Simulation summary

[ωB97M-V without VV10//ωB97X-D3(BJ)] gaseous HfCpBr3, name: tribromo(cyclopentadienyl)hafnium (remark: not checked against measurements): static isotropic electronic polarizability α_iso = 22.6 Å³
[ωB97M-V without VV10//ωB97X-D3(BJ)] gaseous Rh(C5Me5)(CO)2, name: dicarbonyl(pentamethylcyclopentadienyl)rhodium (remark: not checked against measurements): static isotropic electronic polarizability α_iso = 26.5 Å³
[ωB97M-V without VV10//ωB97X-D3(BJ)] gaseous InMe(OSiMe3), name: methyl(trimethylsiloxo)indium (remark: not checked against measurements): static isotropic electronic polarizability α_iso = 18.8 Å³
[ωB97M-V without VV10//ωB97X-D3(BJ)] gaseous Ca(OH)2, name: dihydroxocalcium (remark: not checked against measurements): static isotropic electronic polarizability α_iso = 5.41 Å³
[ωB97M-V without VV10//ωB97X-D3(BJ)] gaseous [CuH]2, name: copper monohydride dimer (remark: not checked against measurements): static isotropic electronic polarizability α_iso = 8.46 Å³
[ωB97M-V without VV10//ωB97X-D3(BJ)] gaseous InOCl, name: chlorooxoindium (remark: not checked against measurements): static isotropic electronic polarizability α_iso = 7.88 Å³
[ωB97M-V without VV10//ωB97X-D3(BJ)] gaseous TaCl4(OPh), name: tetrachloro(phenoxo)tantalum (remark: not checked against measurements): static isotropic electronic polarizability α_iso = 27.2 Å³
[ωB97M-V without VV10//ωB97X-D3(BJ)] gaseous Cr(OH)2, name: dihydroxochromium (remark: not checked against measurements): static isotropic electronic polarizability α_iso = 6.41 Å³
[ωB97M-V without VV10//ωB97X-D3(BJ)] gaseous W(NH3), name: amminetungsten (remark: not checked against measurements): static isotropic electronic polarizability α_iso = 15.9 Å³
[ωB97M-V without VV10//ωB97X-D3(BJ)] gaseous Ru(allyl)2(cod), name: bis(allyl)(1,5-cyclooctadiene)ruthenium (remark: not checked against measurements): static isotropic electronic polarizability α_iso = 28.5 Å³
[ωB97M-V without VV10//ωB97X-D3(BJ)] gaseous Ta(NtBu)F3, name: (tert-butylimido)trifluorotantalum (remark: not checked against measurements): static isotropic electronic polarizability α_iso = 14.4 Å³
[ωB97M-V without VV10//ωB97X-D3(BJ)] gaseous MoCl5(NCO), name: pentachloro(isocyanato)molybdenum (remark: not checked against measurements): static isotropic electronic polarizability α_iso = 24.3 Å³
[ωB97M-V without VV10//ωB97X-D3(BJ)] gaseous ReI5, name: rhenium pentaiodide (remark: not checked against measurements): static isotropic electronic polarizability α_iso = 34.9 Å³
[ωB97M-V without VV10//ωB97X-D3(BJ)] gaseous Mo(NCMe), name: (acetonitrile)molybdenum (remark: not checked against measurements): static isotropic electronic polarizability α_iso = 13.7 Å³
[ωB97M-V without VV10//ωB97X-D3(BJ)] gaseous Ga(C5Me5), name: (pentamethylcyclopentadienyl)gallium (remark: not checked against measurements): static isotropic electronic polarizability α_iso = 22.3 Å³
[ωB97M-V without VV10//ωB97X-D3(BJ)] gaseous RuF(CO)3, name: tricarbonylfluororuthenium (remark: not checked against measurements): static isotropic electronic polarizability α_iso = 12.0 Å³
[ωB97M-V without VV10//ωB97X-D3(BJ)] gaseous Rh(NH3), name: amminerhodium (remark: not checked against measurements): static isotropic electronic polarizability α_iso = 9.39 Å³
[ωB97M-V without VV10//ωB97X-D3(BJ)] gaseous SbMe2, name: dimethylantimony (remark: not checked against measurements): static isotropic electronic polarizability α_iso = 10.8 Å³
[ωB97M-V without VV10//ωB97X-D3(BJ)] gaseous Al(OEt)2, name: diethoxoaluminium (remark: not checked against measurements): static isotropic electronic polarizability α_iso = 13.9 Å³
[ωB97M-V without VV10//ωB97X-D3(BJ)] gaseous InBr3(CO), name: tribromo(carbonyl)indium (remark: not checked against measurements): static isotropic electronic polarizability α_iso = 17.1 Å³
[ωB97M-V without VV10//ωB97X-D3(BJ)] gaseous GaMe(nPr), name: methyl(propyl)gallium (remark: not checked against measurements): static isotropic electronic polarizability α_iso = 13.5 Å³
[ωB97M-V without VV10//ωB97X-D3(BJ)] gaseous OsOCl2, name: dichlorooxoosmium (remark: not checked against measurements): static isotropic electronic polarizability α_iso = 10.5 Å³
[ωB97M-V without VV10//ωB97X-D3(BJ)] gaseous MoCl2(CO)3, name: tricarbonyldichloromolybdenum (remark: not checked against measurements; a ground state's spin is unsure): static isotropic electronic polarizability α_iso = 17.5 Å³
[ωB97M-V without VV10//ωB97X-D3(BJ)] gaseous AlMe2(SiH3), name: dimethyl(silyl)aluminium (remark: not checked against measurements): static isotropic electronic polarizability α_iso = 13.1 Å³
[ωB97M-V without VV10//ωB97X-D3(BJ)] gaseous WOBr3, name: tribromooxotungsten (remark: not checked against measurements): static isotropic electronic polarizability α_iso = 16.2 Å³
[ωB97M-V without VV10//ωB97X-D3(BJ)] gaseous PtOCl, name: chlorooxoplatinum (remark: not checked against measurements; a ground state's spin is unsure; spin-contaminated): static isotropic electronic polarizability α_iso = 8.30 Å³
[ωB97M-V without VV10//ωB97X-D3(BJ)] gaseous BFCl, name: chlorofluoroboron (remark: not checked against measurements): static isotropic electronic polarizability α_iso = 4.78 Å³
[ωB97M-V without VV10//ωB97X-D3(BJ)] gaseous TiMeF, name: fluoro(methyl)titanium (remark: not checked against measurements): static isotropic electronic polarizability α_iso = 10.2 Å³
[ωB97M-V without VV10//ωB97X-D3(BJ)] gaseous RuHCl2, name: dichlorohydridoruthenium (remark: not checked against measurements): static isotropic electronic polarizability α_iso = 10.2 Å³
[ωB97M-V without VV10//ωB97X-D3(BJ)] gaseous InMe2I, name: iododimethylindium (remark: not checked against measurements): static isotropic electronic polarizability α_iso = 14.9 Å³
[ωB97M-V without VV10//ωB97X-D3(BJ)] gaseous MoOBr2, name: dibromooxomolybdenum (remark: not checked against measurements): static isotropic electronic polarizability α_iso = 12.8 Å³
[ωB97M-V without VV10//ωB97X-D3(BJ)] gaseous GaMe2(OMe), name: methoxodimethylgallium (remark: not checked against measurements): static isotropic electronic polarizability α_iso = 10.7 Å³